| Crystal | Theory | Remark | Result |
|---|---|---|---|
| single Mn adatom on free-standing pristine monolayer h-BN under 6% biaxial tensile strain | HSE06+rVV10 on r2SCAN+rVV10 geometries | not checked against measurements; assumes that the spin changes freely | energy barrier for passing through the monolayer from the landing site 3.39 eV |
| single Ta atom on free-standing 1L 1H-MoS₂ with one S vacancy in the upper face at ε = +4% (biaxial tension) | HSE06+rVV10 on r2SCAN+rVV10 geometries | not checked against measurements; from below, a trap on the path costs more to leave; leaving the opening costs more | ΔE‡ for downward passage through the sheet, relative to the landing site on the upper face 2.00 eV; permeation barrier through the sheet from the lower side, relative to the adsorption site where the atom lands 0.14 eV |
| one Se atom on free-standing graphene with a 21.8° tilt boundary of pentagons and heptagons | rev-vdW-DF2 on r2SCAN+rVV10 geometries | r2SCAN+rVV10 missed the one such barrier measured; bonds of the sheet break open; the atom probably desorbs more easily than it passes; partly strain, at r2SCAN+rVV10's lattice constant | energy barrier for passing through the sheet from the landing site 6.65 eV |
| one Ga atom on suspended single-layer 1H-WSe₂ with one O substituting for Se on the upper side | r2SCAN+rVV10 | not checked against measurements | ΔE‡ for downward passage through the sheet, relative to the landing site on the upper face 3.85 eV; permeation barrier through the sheet from the lower side, relative to the adsorption site where the atom lands 3.33 eV |
| single tungsten adatom on a suspended hexagonal SiO₂ bilayer without defects | HSE06+rVV10 on r2SCAN+rVV10 geometries | not checked against measurements; the top is a crossing of two electronic states; a lower site may be missing; a trap on the path costs more to leave; assumes that the spin changes freely | energy barrier for passing through the monolayer from the landing site 1.24 eV |
| system of one H atom and a single unsupported 1H-WS₂ sheet without defects | RPBE-D3(0) on r2SCAN+rVV10 geometries | r2SCAN+rVV10 missed the one such barrier measured; bonds of the sheet break open; the atom probably desorbs more easily than it passes; partly strain, at r2SCAN+rVV10's lattice constant | energy barrier for passing through the sheet from the landing site 0.92 eV |
| one Au atom on a free-standing pristine PtSe₂ monolayer with the octahedral 1T structure | HSE06+rVV10 on r2SCAN+rVV10 geometries | not checked against measurements; may not be converged | energy barrier for passing through the monolayer from the landing site 2.20 eV |
| lone calcium adatom on suspended monolayer graphene with a subnanometre one-ring pore (six C atoms removed) whose 6 edge atoms are each capped by one fluorine atom | RPBE on r2SCAN+rVV10 geometries | not checked against measurements; a trap on the path costs more to leave; leaving the opening costs more | energy barrier for passing through the monolayer from the landing site 0.01 eV |
| one Cd atom on suspended single-layer 1H-MoTe₂ with one O substituting for Te on the upper side | RPBE on r2SCAN+rVV10 geometries | not checked against measurements | ΔE‡ for downward passage through the sheet, relative to the landing site on the upper face 3.36 eV; permeation barrier through the sheet from the lower side, relative to the adsorption site where the atom lands 3.38 eV |
| B/1H-WS₂ (one B atom, free-standing monolayer, one top-side V_S) | HSE06-D3(BJ) on r2SCAN+rVV10 geometries | r2SCAN+rVV10 missed the one such barrier measured; bonds of the sheet break open; only between two bound sites, not for getting free; partly strain, at r2SCAN+rVV10's lattice constant | ΔE‡ for passage from above, landing-site reference 2.93 eV; Eb (from below, from the landing site) 0.82 eV |
| isolated Re atom on defective free-standing ML 1H-MoTe₂ (one V_Te, upper Te sublayer) | rev-vdW-DF2 on r2SCAN+rVV10 geometries | not checked against measurements; the top is a crossing of two electronic states; from below, a trap on the path costs more to leave; assumes that the spin changes freely | ΔE‡ for downward passage through the sheet, relative to the landing site on the upper face 4.84 eV |
| one Se atom on free-standing monolayer 1H-WS₂ with two S vacancies, one in each face and as close as they can be | HSE06-D3(BJ) on r2SCAN+rVV10 geometries | r2SCAN+rVV10 missed the one such barrier measured; bonds of the sheet break open; assumes that the spin changes freely; partly strain, at r2SCAN+rVV10's lattice constant | energy barrier for passing through the sheet from the landing site 4.14 eV |
| Sr single atom + 2 V_S2 (adjacent columns) in free-standing 1H-WS₂ monolayer | RPBE on r2SCAN+rVV10 geometries | not checked against measurements | energy barrier for passing through the monolayer from the landing site 5.61 eV |
| Sr adatom on free-standing 1H-MoSe₂ monolayer with a Mo monovacancy | r2SCAN+rVV10 | not checked against measurements; a trap on the path costs more to leave; leaving the opening costs more | energy barrier for passing through the monolayer from the landing site 0.92 eV |
| single Cd atom on free-standing ML 1T-PtSe₂ with a top-bottom Se vacancy pair at the shortest possible separation | r2SCAN+rVV10 | not checked against measurements; leaving the opening costs more | energy barrier for passing through the monolayer from the landing site 0.97 eV |
| single Zr atom on free-standing ML 1T-HfSe₂ with a top-bottom Se vacancy pair at the shortest possible separation | RPBE on r2SCAN+rVV10 geometries | not checked against measurements; the empty opening is metastable; assumes that the spin changes freely | energy barrier for passing through the monolayer from the landing site 1.31 eV; barrier to cross the sheet from its most stable binding site 1.32 eV |